Calculated properties

crystal & system & functional & remark & result \\
\hline
polar orthorhombic (Pca21) ZrO2 & (101) film at -1% biaxial strain & r2SCAN+rVV10 & - & effective coordination of Zr atoms 6.8; mean Zr bond length 2.140 Å; effective coordination of O atoms 3.4; mean O bond length 2.138 Å \\
polar orthorhombic (Pca21) HfO$_2$ with Zr on 25% of the cation sites & no applied stress, one SQS realization with cell contents Hf$_{24}$Zr$_8$O$_{64}$ & r2SCAN+rVV10 & - & effective coordination of Zr atoms 6.8; mean Zr bond length 2.145 Å; effective coordination of Hf atoms 6.8; mean Hf bond length 2.133 Å; effective coordination of O atoms 3.4; mean O bond length 2.134 Å \\
polar orthorhombic (Pca21) HfO2 with Zr on 50% of the cation sites, with the dopants filling adjacent cation planes in turn, normal to the polar phase's b axis & stress-free, Hf16Zr16O64 cell & r2SCAN+rVV10 & - & effective coordination of Zr atoms 6.8; mean Zr bond length 2.146 Å; effective coordination of Hf atoms 6.8; mean Hf bond length 2.132 Å; effective coordination of O atoms 3.4; mean O bond length 2.138 Å \\
BaZrO$_3$ crystallized in a perovskite lattice & (001) film at +3% biaxial strain, space group Ima2 & r2SCAN+rVV10 & not checked against measurements; its symmetry isn't settled & Zr-site ECoN 5.9; largest Zr displacement magnitude u$_{max}$ from ideal positions 0.01 Å; largest O displacement magnitude u$_{max}$ from ideal positions 0.12 Å \\